Task: estimate the PBEsol result for Sn2Pb2SSe3 (space group No. 160).
Answer: cell volume per atom 27 A^3/atom